{"compound": "TiS", "space_group": "P-6m2", "method": "r2SCAN + spin-orbit coupling", "remark": "The undoped crystal's own electrons and holes change the coefficient by 10 μV/K or more up to 10²⁰ per cm³ at 300 K, up to 10²¹ at 600 K and up to 10²¹ at 900 K, and the second set's often at heavier doping and lower temperature too. Those values hang on the overlap, and on giving electrons and holes the same relaxation time. r2SCAN can close a real gap. HSE06 gives these bands no gap", "undoped a-axis Seebeck coefficient at 300 K [uV/K]": 14, "undoped a-axis Seebeck coefficient at 600 K [uV/K]": 35, "undoped a-axis Seebeck coefficient at 900 K [uV/K]": 46, "intrinsic Seebeck coefficient along the c axis at 300 K [uV/K]": 8, "intrinsic Seebeck coefficient along the c axis at 600 K [uV/K]": 13, "intrinsic Seebeck coefficient along the c axis at 900 K [uV/K]": 1}
{"compound": "ZnGeSe2", "space_group": "P3m1", "method": "HSE06 + spin-orbit coupling", "900 K thermoelectric power (TEP) without doping [uV/K]": -312}
{"compound": "Ta2MgS4", "space_group": "Imm2", "method": "r2SCAN + spin-orbit coupling", "remark": "The undoped crystal's own electrons and holes change the coefficient by 10 μV/K or more up to 10¹⁸ per cm³ at 300 K, up to 10¹⁹ at 600 K and up to 10²⁰ at 900 K, and the second set's often at heavier doping and lower temperature too. Those values, of which some even have their sign reversed, hang on the gap, and on giving electrons and holes the same relaxation time. r2SCAN usually makes a gap too narrow. HSE06 gives these bands a gap of 0.48 eV", "300 K thermoelectric power (TEP) without doping [uV/K]": -97, "600 K thermoelectric power (TEP) without doping [uV/K]": -77, "900 K thermoelectric power (TEP) without doping [uV/K]": -55}
{"compound": "SnCdSbP", "space_group": "Cc", "method": "HSE06 + spin-orbit coupling", "undoped Seebeck coefficient along the third-best conducting direction at 300 K [uV/K]": -786, "undoped Seebeck coefficient along the third-best conducting direction at 600 K [uV/K]": -408, "undoped Seebeck coefficient along the third-best conducting direction at 900 K [uV/K]": -270}
{"compound": "AgLaSrTe2S", "space_group": "Cmcm", "method": "HSE06 + spin-orbit coupling", "undoped a-axis Seebeck coefficient at 900 K [uV/K]": -43, "Seebeck coefficient Sb of the undoped material at 900 K [uV/K]": 147, "intrinsic Seebeck coefficient along the c axis at 900 K [uV/K]": -423}
{"compound": "HgMgS2", "space_group": "P-4m2", "method": "r2SCAN + spin-orbit coupling", "900 K thermoelectric power (TEP) without doping [uV/K]": -594}
{"compound": "Zn3CdSe4", "space_group": "P-4m2", "method": "r2SCAN + spin-orbit coupling", "900 K thermoelectric power (TEP) without doping [uV/K]": -619}
{"compound": "Sn3O4", "space_group": "Pbam", "method": "HSE06 + spin-orbit coupling", "900 K thermoelectric power (TEP) without doping [uV/K]": -307}